Computed values

With r2SCAN meta-GGA, we obtain for an O atom (bonded to 2 In and 1 Ga at 1.81 to 2.18 Å) in low-density a-InGaZnO4 model with ρ = 5.53 g·cm⁻³ (defect-free, quenched sample 8) (remark: such values missed their lab check; a learned potential made the glass; the sign means little, as η is near 1) a ¹⁷O quadrupolar coupling constant C_Q of 5.06 MHz and a quadrupole asymmetry parameter η of 0.90.